r²SCAN molecular dynamics predicts that the recoil ejection of SiHBr from the surface of HBr/Si(100) at a coverage of 5.1 HBr per nm² (starting from the clean p(2×2) buckled-dimer surface) (kick along the outward normal to the group SiHBr as a whole, which has 2 Si-Si bonds to the surface and whose Si lies 2.12 Å below the highest atom, 1.18 nm² cell at 0 K, one trajectory after a recoil of 10.37 eV) has a normal kinetic energy of SiHBr at 13.53 fs of 9.37 eV, a normal kinetic energy of SiHBr at 26.5 fs of 7.65 eV, a normal kinetic energy of SiHBr at 39.7 fs of 6.01 eV, a normal kinetic energy of SiHBr at 57.3 fs of 4.27 eV, a normal kinetic energy of SiHBr at 74.9 fs of 3.33 eV and a normal kinetic energy of SiHBr at 96.9 fs of 2.64 eV.